Computed values

crystal, system, functional, remark, ¹⁷O quadrupolar coupling constant C_Q [MHz]
InGaZnO4 (amorphous), "O atom (bonded to 2 In and 1 Ga; 3.48 Å from the defect) at interstitial H (charge -1; as H on metal; nearest metals Ga at 1.5 Å, Zn at 2.3 Å, Ga at 2.5 Å, Ga at 2.9 Å and Zn at 3.0 Å)", LAK on r2SCAN geometries, such values missed their lab check; a learned potential made the glass; the structure isn't a minimum in HSE06; usually not the lowest form at this charge, 1.60